(110)-oriented germanium in which every top surface atom carries one H atom, etch step F2(g) → 2 F (together on the site's own Ge), with the surface's Ge-Ge and Ge-Ge parted, and Ge-Ge formed (the first reaction of F2 near the Ge-H end group's bond of (*Ge)(*GeH)2GeH), 1.36 nm² surface cell by RPBE//r2SCAN+rVV10 (remark: not checked against measurements) -> reaction energy (from the separated reactants to the product) -4.89 eV
reaction Al(dmap)I2* → Al(dmap)I* + I* on Al/Cu-terminated η2-CuAl(001) (axes b < c < a), dmap: 1-dimethylamino-2-propoxide by rev-vdW-DF2 (remark: this method puts whole depositions too far uphill) -> reaction energy (each species adsorbed separately) -0.21 eV
CH3CH(CH3)NC(CH3)N* → CH3C(CH3)NC(CH3)N* + H* on Al-precovered Al/Ni-terminated NiAl(110) (12.8 Al/nm²), surface cell area 0.94 nm² by rev-vdW-DF2 (remark: not checked against measurements; the surface itself rearranges) -> reaction energy (each species adsorbed separately) 1.09 eV
the reaction cyclo[C(O)CCH2CHCHCHCHCH]* + O* → cyclo[C(O)CCH2CHCHCCHCH]* + OH* on Rh(100) by RPBE//rev-vdW-DF2 (remark: not checked against measurements) -> reaction energy (each species adsorbed separately) -0.28 eV
CH2NH(a) → CHNH(a) + H(a) on RuAl(110)-Al/Ru by RPBE//rev-vdW-DF2 (remark: not checked against measurements) -> reaction energy (each species adsorbed separately) -0.50 eV
the reaction Mo(OH)Cl4* → MoCl4* + OH* on Mo/Si-terminated tetragonal MoSi2(110) by RPBE//rev-vdW-DF2 (remark: this method puts whole depositions too far uphill) -> reaction energy (each species adsorbed separately) -0.28 eV
CH3OH* → CH3* + OH* on CO/Ru(0001) (CO precoverage = 5.9 nm⁻²), surface cell area 1.02 nm² by RPBE//rev-vdW-DF2 (remark: not checked against measurements) -> reaction energy (each species adsorbed separately) -0.38 eV
4H-SiC(0001), with one H on each top Si atom, etch step (*C)3Si• + Cl2(g) → (*C)3SiCl + Cl(g) (the dangling bond taking Cl from Cl2), 0.98 nm² cell by HSE06-D3(BJ)//r2SCAN+rVV10 with a ωB97M-V cluster correction (remark: not checked against measurements; on the hexagonally stacked one of this polytype's two terraces; without the halogen atom's spin-orbit coupling) -> reaction energy (from the separated reactants to the separated products) -2.54 eV
CH3CH2CH2(ads) → CH3CH2CH(ads) + H(ads) on Al/Cu-terminated θ-CuAl2(101) by rev-vdW-DF2 (remark: not checked against measurements) -> reaction energy (each species adsorbed separately) 0.54 eV
Hf(N(CH3)2)3(NH)(ads) → Hf(N(CH3)2)3(ads) + NH(ads) on the Hf/N-terminated HfN(100) surface by RPBE//rev-vdW-DF2 (remark: this method puts whole depositions too far uphill) -> reaction energy (each species adsorbed separately) 1.67 eV
O transfer from adsorbed N2O to the surface, leaving adsorbed N2, on Ir(111) already bearing 1.9 MeCp ligands per square nanometer, surface cell area 1.61 nm² by optB88-vdW//rev-vdW-DF2 (remark: not checked against measurements) -> reaction energy (each species adsorbed separately) -2.06 eV
surface reaction C2H2(a) → 2 CH(a) on Si-terminated Mo3Si (110) precovered with 11.8 N per square nanometre, surface cell area 1.35 nm² by r2SCAN+rVV10//rev-vdW-DF2 (remark: not checked against measurements; the surface itself rearranges; the layer rearranges into a higher form than its reference, and a lower one may exist; the layer has a lower arrangement that the search missed; may include a further rebuilding of the surface) -> reaction energy (each species adsorbed separately) -1.29 eV
GaN(0001) with three quarters of the topmost Ga atoms bearing OH and the remaining quarter bearing H2O, reaction O-H* + Si2Cl6 → O-Si(SiCl3)Cl2* + HCl (first ligand exchange; SiCl3 = trichlorosilyl), 1.05 nm² surface cell by rev-vdW-DF2//r2SCAN+rVV10 (remark: not checked against measurements; the polar slab has an unscreened field) -> reaction energy (from the separated reactants to the separated products) -0.48 eV
SiF2N(CH3)2* → N(CH3)2* + SiF2* on the Ni/Si-terminated NiSi(010) surface (b < a < c) by optB88-vdW//rev-vdW-DF2 (remark: not checked against measurements) -> reaction energy (each species adsorbed separately) 0.14 eV
reaction Co(tmeda)Cl* → CoCl* + tmeda* on Co(0001), tmeda: tetramethylethylenediamine by optB88-vdW//rev-vdW-DF2 (remark: this method puts whole depositions too far uphill; a pose with a barely broken bond is lower) -> reaction energy (each species adsorbed separately) 0.47 eV
hydrogenated amorphous silicon-carbon alloy (a-SiC:H) with 42 at.% H (model composition Si40C44H60), reaction Si-CH3 + CH3OH → Si-OCH3 + CH4 of one molecule with one Si-CH3 bond, at one Si–C bond, 1.87 Å long, picked to give a low transition state, the attacked Si bound to 1 H and 3 C and the leaving C bound to 3 H and 1 Si at 107°, 112° and 114° to the bond by PBE0-D3(BJ) on r2SCAN+rVV10 geometries (remark: the same calculation in r2SCAN+rVV10 missed its lab check on reaction energies; the glass is a bond-switching model) -> reaction energy (from the free gas and the empty glass, with the by-product removed to the gas, negative if favourable) -1.10 eV